Computed values

When the (100) surface of TaNbN₂ (#44) (7.3 Å thick film) is calculated with DFT-PBE (remark: doubtful: it includes the strain energy of another functional's geometry), the surface energy is 3.0 J/m².

When the (11-20) surface of HfMoN2 (P-6m2) (5.4 Å film) is calculated with PW91 (remark: doubtful: it includes the strain energy of another functional's geometry), the surface energy is 1.0 J/m².

We ran SevenNet-0 (machine-learned potential) on the (101̄0) surface of alpha-quartz silicon(IV) oxide (#154) (11.4 Å thick film) and found that its surface energy is 2.3 J/m². Measurements on the (10-10) surface of SiO2 (P3221) find a surface energy of 1.03 J/m² (quartz, single crystal, (10-10) face, fracture surface energy).

We ran PET-OMat-S (machine-learned potential) on the (010) surface of Al₂Cu (#63) (5.8 Å thick film) and found that its surface energy is 1.1 J/m².

When the (100) surface of AgCu₂Sn (#40) (6.7 Å thick film) is calculated with PET-OMat-S (machine-learned potential), the surface energy is 0.8 J/m².

When the (100) surface of Ca2ZnN2 (I4/mmm) (8.9 Å film) is calculated with DFT (LDA) (remark: doubtful: it includes the strain energy of another functional's geometry), the surface energy is 1.5 J/m².

When the (110) surface of BaHg (#221) (17.3 Å thick film) is calculated with MACE-MPA-0 (machine-learned potential), the surface energy is 0.3 J/m².

When the (110) surface of rock-salt magnesium monoxide (8.9 Å thick film) is calculated with r2SCAN+rVV10 (remark: doubtful: it includes the strain energy of another functional's geometry), the surface energy is 2.7 J/m². When MgO (Fm-3m) is measured, the surface energy is 1.2 J/m² (experimental).

When the (100) surface of Cu2Sb-type manganese aluminum germanide (#129) (3.8 Å thick film) is calculated with DFT (LDA) (remark: doubtful: it includes the strain energy of another functional's geometry), the surface energy is 1.7 J/m².

When the (001) surface of Mg₂AgCuAs₂ (#115) (19.9 Å thick film) is calculated with SevenNet-0 (machine-learned potential), the surface energy is 0.3 J/m².

We ran DFT-PBEsol on the (101) surface of Mo₂Co (#140) (5.5 Å thick film) and found that its surface energy is 3.3 J/m².

We ran DFT-PBEsol on the (110) surface of thortveitite-type magnesium diarsenate (5.1 Å thick film) (remark: doubtful: the cells may differ in a second way, such as a distortion that only some of them made, so their differences needn't come from the stated change) and found that its surface energy is 0.7 J/m².

When the (100) surface of Ba₂SnPbO₆ (#87) (11.8 Å thick film) is calculated with SevenNet-l3i5 (machine-learned potential), the surface energy is 0.8 J/m².

We ran DFT-PBEsol on the (110) surface of Al₂MnCu (#123) (5.9 Å thick film) and found that its surface energy is 1.7 J/m².

When the (111) surface of bcc elemental iron (6.6 Å thick film) is calculated with MEAM (force field), the surface energy is 2.6 J/m². In the lab, Fe (bcc, Im-3m) shows a mean surface energy of 2.1 J/m².

We ran WC on the (100) surface of TaNb (#65) (9.8 Å thick film) (remark: doubtful: it includes the strain energy of another functional's geometry) and found that its surface energy is 2.6 J/m².

When the (010) surface of Ta₂VC₃ (#71) (10.9 Å thick film) is calculated with DFT-PBE (remark: doubtful: it includes the strain energy of another functional's geometry), the surface energy is 1.5 J/m².

When the (101̄0) surface of Hf₂TiC₃ (#164) (11.2 Å thick film) is calculated with DFT (r2SCAN) (remark: doubtful: it includes the strain energy of another functional's geometry), the surface energy is 4.1 J/m².

We ran DFT (LDA) on the (100) surface of Pt2GeSi (Pmma) (9.8 Å film) (remark: doubtful: it includes the strain energy of another functional's geometry) and found that its surface energy is 0.9 J/m².

When the (112̄0) surface of CdZnSSe (#156) (8.1 Å thick film) is calculated with PET-OMat-S (machine-learned potential), the surface energy is 0.3 J/m².

When the (010) surface of ScTiN₂ (#59) (8.8 Å thick film) is calculated with MACE-MPA-0 (machine-learned potential), the surface energy is 1.5 J/m².

We ran PET-OMat-S (machine-learned potential) on the (001) surface of B1 lanthanum monotelluride (9.7 Å thick film) and found that its surface energy is 0.3 J/m².

We ran PET-OMat-S (machine-learned potential) on the (110) surface of CaF2-type nickel disilicide (15.2 Å thick film) and found that its surface energy is 1.1 J/m².

We ran DFT-PBEsol on the (110) surface of Ta₂W₂TiC₅ (#139) (8.8 Å thick film) and found that its surface energy is 1.6 J/m².